Simulation summary

1. Sr2CoPtO6 (I4/m), (100) facet, slab thickness = 10.5 Å: r2SCAN meta-GGA (remark: doubtful) workfunction 5.35 eV
2. Cd3Zn3Se5Te (Cm), neutral Cd vacancy (site 2 of 3), 36-atom cell, from the pure elements: HSE06 hybrid DFT (remark: doubtful: it includes the strain energy of another functional's geometry) E_f 4.01 eV